the elementary step cyclo[C(CH(CH3)2)CHCHC(CH3)(O)CHCH]* -> cyclo[C(CH(CH3)2)CHCC(CH3)(O)CHCH]* + H* on the Ru(10-15) surface was studied in optB88-vdW//rev-vdW-DF2 (remark: not checked against measurements), where its ΔE_rxn (species adsorbed separately) equals -0.02 eV.
Within optB88-vdW//r2SCAN+rVV10, the reaction Mo(cht)(CO)3 → Mo(cht)(CO)2* + CO* (Mo(cht)(CO)3 = tricarbonyl(cycloheptatriene)molybdenum) at a full inhibitor layer of bis(dimethylamino)dimethylsilane (bound by SiMe2(NMe2)2 → SiC6H17N2* + ½ H2; 2.0 per nm²) on pristine Mo(110) (surface cell area 1.54 nm²) (remark: not checked against measurements; the inhibitors move aside, over an unknown barrier) is found to have an energy change of reaction from isolated reactants to adsorbed products of -2.65 eV.